formula  symmetry  theory  result
GdAuOS  Cmme, No. 67  GGA-PBEsol  density 9.609 g/cm³; mean distance to the nearest neighbour 2.324 Å; lattice constant a 5.582 Å; lattice constant b 5.590 Å; lattice constant c 8.911 Å; mean distance from the Gd site to its 4 nearest neighbours 2.275 Å
Ag3GeS4  Pmn21, No. 31  PET-MAD-S 1.6 (machine-learned potential)  shear modulus (Hill average) 7.44 GPa; Young's modulus (Hill average) 21.23 GPa; Poisson's ratio (Hill average) 0.427; longitudinal speed of sound in a polycrystal 3.473 km/s; transverse speed of sound in a polycrystal 1.238 km/s; elastic Debye temperature 148.5 K